First-principles data

Calculations on a Zn_Mg center in In3Mg (space group Pm-3m, #221) (1 in 8) with PET-MAD-S 1.6 (machine-learned potential) yield an energy of substitution of 0.61 eV.